At the r²SCAN level, Ho3Pt2Al7 (R-3m, no. 166) (remark: 4f moments left out) shows a magnetic moment of 0.00 μ_B/atom.

At the r²SCAN+rVV10 level, monoclinic LaTaO4(100) with an orthorhombic LaRh(001) overlayer shows a minimum atom–atom distance between film and substrate of 2.37 Å and an interface dipole barrier of 0.390 eV.

According to r²SCAN+rVV10, cubic SrMg(110) with a delafossite PtCoO2(01-12) overlayer has a W_sep of 2.51 J m-2, a minimum atom–atom distance between film and substrate of 2.27 Å and a ΔΦ (PtCoO2 relative to SrMg) of 2.35 eV.

At the a dielectric-dependent hybrid+SOC level, the β-Al0.25Ga1.75O3/β-AlIn0.5Ga0.5O3 heterojunction, strained to β-AlIn0.5Ga0.5O3 (−201) (remark: this method failed a lab check: barrier for holes) shows a VBO (β-Al0.25Ga1.75O3 relative to β-AlIn0.5Ga0.5O3) of -0.135 eV.

At the PBEsol level, Th3SnO4 (P4/mmm, no. 123) shows a magnetic moment of 0.00 μ_B/atom.

At the r²SCAN+rVV10 level, cubic BaZrO3(100) with a cubic KCl(100) overlayer shows a W_sep of 1.20 J m-2, a minimum atom–atom distance between film and substrate of 2.68 Å and an interface dipole barrier of 0.00753 eV.

At the r²SCAN level, Be3Ga8GeSi2B2As16 (P1, no. 1) shows a shear modulus of 58 GPa and a tensile modulus of 141 GPa.

According to r²SCAN+rVV10, hexagonal Pd2Si(0001) with a hexagonal Sr(0001) overlayer has a W_sep of 2.13 J m-2, a minimum atom–atom distance between film and substrate of 2.89 Å and a ΔΦ (Sr relative to Pd2Si) of -1.82 eV.